- Ga₆Co₈Ni₈CuLiO₃₂ (space group P4̄m2, no. 115): DFT-r2SCAN theoretical density 6.05 g/cc, energy relative to competing phases 18 meV atom⁻¹, E_coh per atom 4.86 eV per atom, density of states at the Fermi energy 0.39 per eV per atom
- ScBO₃ (space group Pnma, no. 62): DFT-r2SCAN theoretical density 3.36 g/cc, energy relative to competing phases 26 meV atom⁻¹, E_coh per atom 7.00 eV per atom; vs observed: ScBO3 (calcite type, R-3c): density = 3.45 g/cm³
- Ca8PbCu7F32 (space group Cmmm): DFT-PBEsol theoretical density 4.23 g/cc, energy relative to competing phases 22 meV atom⁻¹
- Bi₈Ag₇CsF₃₂ (space group Cm, no. 8): r2SCAN0 theoretical density 6.97 g/cc, energy relative to competing phases 29 meV atom⁻¹
- Hf₆O₁₁F₂ (space group P1̄, no. 2): DFT-r2SCAN theoretical density 9.70 g/cc, energy relative to competing phases 38 meV atom⁻¹, E_coh per atom 7.55 eV per atom
- Al₃SbTe₃ (space group Pmn2₁, no. 31): r2SCAN+rVV10 theoretical density 4.49 g/cc, E_coh per atom 3.47 eV per atom
- BiAuCa₂ (space group Fm3̄m, no. 225): DFT-r2SCAN theoretical density 7.42 g/cc, energy relative to competing phases 42 meV atom⁻¹, E_coh per atom 3.40 eV per atom, density of states at the Fermi energy 0.00 per eV per atom
- SrTl₂S₂ (space group R3̄m, no. 166): rev-vdW-DF2 theoretical density 6.30 g/cc, energy relative to competing phases -3 meV atom⁻¹
- MoCuO₄ (space group C2/m, no. 12): r2SCAN+U+rVV10 theoretical density 4.91 g/cc, energy relative to competing phases 61 meV atom⁻¹
- Mo₂La₅O₁₂ (space group C2, no. 5): r2SCAN+U theoretical density 6.07 g/cc, energy relative to competing phases -3 meV atom⁻¹
- Al₄Zn₂Cu₃Pd₃ (space group P3̄m1, no. 164): DFT-r2SCAN theoretical density 7.68 g/cc, energy relative to competing phases 48 meV atom⁻¹, E_coh per atom 3.94 eV per atom, density of states at the Fermi energy 0.24 per eV per atom
- FeW4(N3)23NF (space group P1): r2SCAN+rVV10 theoretical density 2.74 g/cc, energy relative to competing phases 660 meV atom⁻¹, E_coh per atom 4.45 eV per atom
- Ga₂O₃ (space group P3̄, no. 147), spin-paired calculation: r2SCAN+rVV10 theoretical density 5.76 g/cc, E_coh per atom 4.94 eV per atom; vs observed: Ga2O3 (C2/m): cohesive energy = 4.94 eV per atom (heats of formation); Ga2O3 (α, R-3c): density = 6.44 g/cm³ (X-ray density)
- Bi₄O₇ (space group P1̄, no. 2): DFT-r2SCAN theoretical density 9.15 g/cc, energy relative to competing phases -13 meV atom⁻¹, E_coh per atom 3.83 eV per atom
- RuMo₃TaTi₂ (space group Pnma, no. 62): DFT-r2SCAN theoretical density 10.11 g/cc, energy relative to competing phases 47 meV atom⁻¹, E_coh per atom 6.12 eV per atom, density of states at the Fermi energy 0.65 per eV per atom
- Al₇GaOs₅ (space group I4mm, no. 107): DFT-r2SCAN theoretical density 11.25 g/cc, E_coh per atom 5.78 eV per atom, density of states at the Fermi energy 0.212 per eV per atom